DFT results

- densified glassy SiO2, one CH4 molecule, energetically preferred site in one glass model, centered 2.68 Å from the nearest atom of the unperturbed network, closest approach H–O at 2.35 Å: r²SCAN on r²SCAN+rVV10 geometries (remark: not checked against measurements; the glass is a bond-switching model) solution energy (from the free gas, negative if bound) 0.36 eV
- β-Si3N4 [P63/m], Si on N's site next to interstitial O, charge -3, on the N site with 3 Si at 1.73 to 1.74 Å, atom: N with 3 Si at 1.67 to 1.88 Å, 2.8 Å from the defect: PBEsol ΔSCF on r²SCAN geometries (remark: such values missed their lab check) core-level N 1s binding-energy shift (relative to the same site in the perfect crystal) -2.52 eV, core-level N 1s binding-energy shift (relative to the mean over N's sites in the perfect crystal) -2.42 eV
- cyclo-C(CH2CH3)CH2CH2CH2CH2CH adsorbed on Ru(10-15): rev-vdW-DF2 (remark: this method missed its lab check on binding energies) harmonic free energy of adsorption at 10 Pa (200 °C) -0.81 eV, harmonic free energy of adsorption at 10 Pa (300 °C) -0.52 eV, harmonic free energy of adsorption at 10 Pa (400 °C) -0.23 eV
- gaseous acetone, O atom (bonded to C), isolated molecule: HSE06 ΔSCF on r²SCAN+rVV10 geometries core-level O 1s binding energy (from the vacuum level, calibrated to one measured line) 537.80 eV, core-level O 1s binding-energy shift (relative to O bonded to 2 H in gaseous H2O) -2.10 eV
- IrO(chd)* dissociation to IrO* + chd* on the (211) surface of iridium, chd: 1,3-cyclohexadiene: rev-vdW-DF2 (remark: this method puts whole depositions too far uphill) reaction energy (each species adsorbed separately) -1.19 eV
- Ta-terminated Ta2Si(101) surface, CuAl2 structure type, atomically flat and clean, cleaved so that the top layer lies 0.34 Å above the next layer, (Si), 1×1 cell: PBEsol + SOC + Boltzmann transport (remark: the same calculation in r2SCAN missed its lab check on pure metals) diffuseness 1 - p of electron scattering (share of drift momentum lost, 0 if specular) 0.668, added resistivity times thickness per surface of a thick film (averaged over current directions) 34.59 μΩ cm nm, added resistivity times thickness per surface of a thick film (current along [010]) 29.68 μΩ cm nm, added resistivity times thickness per surface of a thick film (current along [10-1]) 39.28 μΩ cm nm, diffuseness 1 - p of electron scattering (share of drift momentum lost, 0 if specular) (before relaxation) 0.674, added resistivity times thickness per surface of a thick film (if it were fully diffuse) 51.77 μΩ cm nm
- interstitial N at the Σ5 (310)[001] symmetric tilt grain boundary in CsCl-type NiAl, 1.29 solute atoms per nm²: DFT (r2SCAN) shortest N-Al distance 1.81 Å, shortest N-Ni distance 2.03 Å, expansion normal to the boundary, relative to the clean one 0.03 Å
- Mo(110), with half a layer of O in threefold hollows (2×1), etch step HF(g) → F (on 2 Mo) + H (on 1 O) (HF splitting its H-F bond, starting over Mo and O), A = 1.12 nm² per surface cell: rev-vdW-DF2//r²SCAN+rVV10 (remark: not checked against measurements) adsorption energy before reaction (negative if bound) -0.39 eV, reaction energy (from the separated reactants to the product) -0.83 eV
- amorphous In-Ga-Zn-O (In:Ga:Zn = 5:1:6), O atom (neighbours Ga at 1.96 Å (which has 4 O), Zn at 2.00 Å (4 O), In at 2.23 Å (6 O); H at 1.94 Å; 1.94 Å from the defect) with the most spin in its sphere at interstitial H (charge 0; as H on metal; nearest metals Ga at 1.8 Å, Zn at 2.6 Å, Zn at 2.7 Å, Ga at 2.7 Å and In at 3.1 Å): DFT (r2SCAN) (remark: a learned potential made the glass; this form is never the stable one in HSE06) net s spin on the atom (in its PAW sphere) 0.011 electrons, net p spin on the atom (in its PAW sphere) 0.292 electrons
- the aqueous cleavage of the Si-N bond of Si(OH)3-N(SiH3)2 (a cluster model of silicon nitride) by HF2⁻ with NH4⁺, 3 further explicit waters, etchant at 1 mol/L, its parts already together, associative path: r²SCAN-D4/SMD//B3LYP-D4 (remark: this method missed its lab check; the change with temperature is unreliable; ωB97M-V's Si-N barriers are far below those from measured etch rates) log10 of the Eyring rate per bond in s⁻¹ (80 °C, 1 mol/L of preassociated etchant) 1.7
- InP [F-43m], Ga on In's site at the intrinsic stacking fault on (111), charge 0: r²SCAN (VASP) (remark: not checked against measurements) segregation energy (on the site nearest the fault plane, negative if bound) 0.021 eV, segregation energy (on the lowest site near the fault, negative if bound) 0.001 eV
- amorphous HfO2 with 6.7 OH per nm², then modified (OH replaced by Cl: 0.8 per nm²), recoil ejection of Cl from the surface, PKA: outermost Cl with 1 Cl–Hf bond to the surface, direction: outward normal, cell: 1.19 nm², temperature: 0 K: r²SCAN molecular dynamics (remark: not checked against measurements; the fragment may still share charge with the slab where its flight was stopped; a learned potential made the glass; from the kinematics of one elastic head-on hit from behind, so not a sputtering threshold) minimum He ion energy to give the threshold recoil 17.2 eV, minimum Ne ion energy to give the threshold recoil 6.78 eV, minimum Ar ion energy to give the threshold recoil 6.29 eV, minimum Kr ion energy to give the threshold recoil 7.51 eV, minimum Xe ion energy to give the threshold recoil 9.37 eV, minimum electron energy to give the threshold recoil 92.9 keV
- amorphous indium-gallium oxide (1:1 In:Ga), O atom (neighbours Ga at 1.86 Å (which has 4 O), Ga at 1.90 Å (4 O), Ga at 1.92 Å (4 O); 2.61 Å from the defect) at an O vacancy (charge 0; the missing O was bonded to 2 In and 1 Ga; nearest metals In at 1.6 Å, In at 1.8 Å, Ga at 2.2 Å, Ga at 3.6 Å and Ga at 3.7 Å): HSE06 on r²SCAN geometries (remark: such values missed their lab check; a learned potential made the glass) quadrupole coupling C_Q of ¹⁷O 5.65 MHz, field-gradient asymmetry η 0.17
- amorphous In-Ga-Zn oxide (In:Ga:Zn = 10:1:1), In atom (bonded to 5 O at 2.04 to 2.18 Å), defect-free, quenched sample 3: LAK on r²SCAN geometries (remark: such values missed their lab check, which had only other elements; a learned potential made the glass) quadrupole coupling C_Q of ¹¹⁵In 235 MHz
- an isolated pair of neutral Be and Kr atoms, lowest electronic state found, relative to the separate atoms: scalar-relativistic Hartree-Fock (remark: not checked against measurements) interaction energy (0.1 Å apart) 10010.9 eV, interaction energy (0.125 Å apart) 6933.7 eV, interaction energy (0.15 Å apart) 5012.4 eV, interaction energy (0.2 Å apart) 2875.5 eV, interaction energy (0.25 Å apart) 1827.5 eV, interaction energy (0.3 Å apart) 1257.2 eV
- Hf-substituted perovskite BaTiO3 (2 Hf on Ti sites per 8 formula units), one quasi-random cell, stress-free, space group Cm, pseudocubic axes a ≤ b ≤ c, single domain at 0 K and fixed strain: DFT (PBEsol) (remark: the same calculation in r2SCAN+rVV10 missed its lab check; the cell is polar, so this may be a frozen ferroelectric's response) lowest principal static permittivity 26.3, middle principal static permittivity 48.6, highest principal static permittivity 53.2
- ruthenium silicide RuSi [Pm-3m, #221], 0.2 atomic percent excess silicon: RPBE + dilute-defect thermodynamics (remark: the same calculation in r2SCAN missed its lab check on diffusion in compounds; a lower path may exist) effective activation energy at 300 °C of diffusion by the Ru interstitial, formation plus migration 8.69 eV, effective activation energy at 300 °C of diffusion by the Si interstitial, formation plus migration 5.28 eV
- amorphous In-Ga-Zn-O (In:Ga:Zn = 1:3:2), Ga atom (with a share of the trapped electrons; neighbours O at 1.86, 1.89 and 1.90 Å; nearest metal Ga at 2.51 Å; 1.6 Å from the defect) at an O vacancy (charge 0; the missing O was bonded to 1 In and 2 Ga; nearest metals Ga at 1.5 Å, Ga at 1.6 Å, In at 2.7 Å, Zn at 3.3 Å and In at 3.5 Å): r²SCAN ΔSCF (remark: not checked against measurements; a learned potential made the glass) core-level Ga 2p binding-energy shift (relative to its element's mean in the defect-free film) -0.12 eV
- antipolar orthorhombic (Pbca) Hf0.5Zr0.5O2 with La on 12.5% of the cation sites and compensating vacancies on 3.12% of the O sites, stress-free, one quasi-random Hf14Zr14La4O62 cell: HSE06 on r²SCAN+rVV10 geometries (remark: not checked against measurements) calculated band gap (counting any defect levels) 5.35 eV
- reaction AlH3(N(CH3)3)* → AlH2(N(CH3)3)* + H* on Al-terminated RuAl(100) precovered with 22.3 Ru per nm², lateral cell area: 1.07 nm²: RPBE//rev-vdW-DF2 (remark: a bond is so stretched that an adsorbate may be little more than its pieces; the program warned about an electronic state; a pose with a barely broken bond is lower; an adsorbed state may be short-lived; it may split as it lands; the layer is metastable) activation barrier from the adsorbed reactant 0.16 eV
- F atom loss from gaseous C2F5COF to form CF3CF2CO, parent molecule: pentafluoropropionyl fluoride: PBE0-D3(BJ)//ωB97X-D3(BJ) (remark: not checked against measurements) bond dissociation energy at 0 K 4.99 eV
- amorphous gallium-zinc oxide (1:5 Ga:Zn), Ga atom (bonded to 4 O at 1.79 to 1.94 Å) (the lower in coupling of 2 such), pristine, quenched model 2: r²SCAN with semicore states (remark: such values missed their lab check; a learned potential made the glass) quadrupole coupling C_Q of ⁷¹Ga -25.1 MHz
- an isolated pair of neutral Ru and Pt atoms, lowest electronic state found, spin-unrestricted: scalar-relativistic MP2 (remark: unlike r2SCAN's) net number of unpaired spins (1.4 Å apart) 0.00, net number of unpaired spins (1.8 Å apart) 2
- gas-phase reaction MnCp(CO)2(py) → MnCp(CO)2 + pyridine, py: pyridine: ωB97M(2)//PBE0-D3(BJ) (remark: this method missed its lab check; far from the other functionals; a ground state's spin is unsure) bond dissociation enthalpy at 298 K 219.4 kJ/mol